(1 1 0) tetragonal Nb5W3 surface [No. 123], 4.5 Å thick layer; DFT-r2SCAN; density of states within about 0.2 eV of the Fermi level 1.378 states/eV per atom
Co2AlSi, (110)-oriented film, ≈8-Å-thick layer with the outermost Al substituted by Ga, indices in the ordered crystal's lattice basis; HISS; density of states within about 0.2 eV of the Fermi level 0.253 states/eV per atom; spin polarisation near the Fermi level 13.63 %; largest spin moment on one atom 1.139 μB
(1 1 0) tetragonal Y2RuNi surface [No. 123], 9.5 Å thick layer; DFT (LDA) (remark: doubtful); density of states within about 0.2 eV of the Fermi level 0.798 states/eV per atom
Hf2AlC MAX phase [P63/mmc], (10-10) surface, 11.2 Å film; DFT-r2SCAN; density of states within about 0.2 eV of the Fermi level 0.500 states/eV per atom
Hf2IrPd, (001)-oriented film, ≈9-Å-thick layer with the outermost Ir substituted by Rh, indices in the ordered crystal's lattice basis; DFT-r2SCAN; density of states within about 0.2 eV of the Fermi level 0.662 states/eV per atom
NiCu4Al2 [Cm], (010) surface, 5.4 Å film; DFT-PBEsol (remark: doubtful); density of states within about 0.2 eV of the Fermi level 0.373 states/eV per atom
rhombohedral Zr3TaS8 [No. 166], two-dimensional (2D) nanosheet, 1L; rVV10; density of states within about 0.2 eV of the Fermi level 0.422 states/eV per atom
(0 1 0) orthorhombic TiW surface [No. 67], 6.8 Å thick layer; DFT-r2SCAN; density of states within about 0.2 eV of the Fermi level 1.629 states/eV per atom
GdPd2In [Fm-3m], (110) surface, 7.1 Å film; HISS; density of states within about 0.2 eV of the Fermi level 0.469 states/eV per atom; spin polarisation near the Fermi level -12.83 %; largest spin moment on one atom 7.153 μB
BaEu2NiO5 [Immm], (100) surface, 7.5 Å film; DFT-PBEsol; density of states within about 0.2 eV of the Fermi level 1.619 states/eV per atom; spin polarisation near the Fermi level 99.98 %; largest spin moment on one atom 6.323 μB
(1 0 1) tetragonal Mg5Ni surface [No. 123], 9.0 Å thick layer; r2SCAN+rVV10 (remark: doubtful); density of states within about 0.2 eV of the Fermi level 0.468 states/eV per atom
Zr3IrGa5 [P-62m], (10-10) surface, 17.2 Å film; DFT-PBEsol; density of states within about 0.2 eV of the Fermi level 0.342 states/eV per atom
Sc3Ru2Co, (110)-oriented film, thickness ≈ 9 Å, indexed as {110} in the underlying cubic cell, Ni substituted for the outermost Co; DFT-r2SCAN; density of states within about 0.2 eV of the Fermi level 0.825 states/eV per atom
MoReS3Te [Pm]; HSE06+D3(BJ); density of states within about 0.2 eV of the Fermi level 0.455 states/eV per atom
(0 1 0) monoclinic ScHfAu4 surface [No. 12], 8.8 Å thick layer; vdW-DF3-opt2; density of states within about 0.2 eV of the Fermi level 0.601 states/eV per atom
cubic AgAl [No. 227]; HISS; density of states within about 0.2 eV of the Fermi level 0.241 states/eV per atom